With r2SCAN+rVV10, we obtain for atomic O adsorbed on hydroxylated anatase TiO2(001), with 4.7 terminal OH per nm² (coverage 0.78 per nm²) (remark: the real surface's reconstruction is left out; a bond of the surface opens) a shortest O-Ti bond length between adsorbate and surface of 2.04 Å and a shortest bond from adsorbed O to substrate O of 1.47 Å.

With vdW-DF2, we obtain for the OH + bare TiN(111) (Ti-terminated) system (coverage 1.08 per nm², intact) (remark: at best metastable, as a reacted form is lower in r2SCAN+rVV10) a shortest O-Ti bond length between adsorbate and surface of 2.18 Å.

Calculations on Ti(OiPr)4 adsorbed on bare C54-TiSi2(001) (coverage 0.64 per nm², intact) with rev-vdW-DF2 (remark: the thin slab distorts; the surface is metastable, as it has a lower form) yield a shortest O-Ti bond length between adsorbate and surface of 1.96 Å.

Calculations on adsorbed O atom on the bare (100) surface of TiC (coverage 0.82 per nm²) with vdW-DF2 yield a shortest O-Ti bond length between adsorbate and surface of 2.16 Å.

Calculations on O atom adsorbed on the clean Ti(0001) surface (coverage 0.84 per nm²) with rev-vdW-DF2 (remark: the program warned about an electronic state) yield a shortest O-Ti bond length between adsorbate and surface of 1.93 Å.